Calculated properties

## thermal ALD of Ir on Ir(111) from IrCl(CO)3, then HCHO, doses: 10 Pa for 2 s then 100 Pa for 10 s, with 5 s purges
a mean-field microkinetic model on RPBE//rev-vdW-DF2 (worse than guessing on published processes) results
remark: this model missed its lab check; the model has no sink for the precursor's carbon, so any that stays limits growth; unlimited, CVD-like growth from an endless supply of gas
net Ir growth per cycle at 200 °C: 0.40 atoms/nm²
net Ir growth per cycle at 300 °C: 19 atoms/nm²
net Ir growth per cycle at 400 °C: 700 atoms/nm²